Simulation summary

Co2Al3 (I4/mmm) / PET-OMat-S (machine-learned potential) / ΔH_f: -0.49 eV per atom
GaAu4Hf (100) (Cmmm, orthorhombic), slab thickness = 4.9 Å / r2SCAN meta-GGA / γ_surf: 0.95 J m-2
Ta2W5MoN8 (P1), neutral W vacancy (site 2 of 5), 32-atom cell, from the pure elements / DFT-LDA (remark: doubtful: it includes the strain energy of another functional's geometry) / formation energy: -0.92 eV
SrPbTe2 (P-31m) / DFT (PBEsol) / VRH shear modulus G: 18.49 GPa / E_VRH: 47.92 GPa / ΔH_mix relative to SrTe (P63/mmc) and PbTe (P63/mmc): 2.177 meV/atom / Voigt-Reuss-Hill Poisson ratio ν_VRH: 0.296 / polycrystalline longitudinal sound velocity: 3.141 km s⁻¹ / polycrystalline transverse sound velocity: 1.691 km s⁻¹
NbTiSb (100) (I4mm, tetragonal), slab thickness = 5.3 Å / DFT (PBEsol) / vacuum work function: 3.74 eV
Mo2Ru5 (R-3m), (11-20) surface, 4.0 Å film / DFT (PBEsol) / γ_surf: 3.02 J m-2
Cu4Zn8Sn (C2/m) / optB86b-vdW / density of states within about 0.4 eV of the Fermi energy: 0.294 states/eV per atom
ordered PtS0.5Se1.5, two-dimensional structure / HSE06 hybrid DFT (remark: doubtful) / E_vac − E_CBM: 4.43 eV